Au8Mn3Cu intermetallic [C2/m, No. 12]
functional: GGA-PBEsol
remark: doubtful: the cell and its end members may not have kept one structure
enthalpy of mixing ΔH_mix from the I4/mmm end members Au2Cu and Au2Mn: 28.45 meV atom⁻¹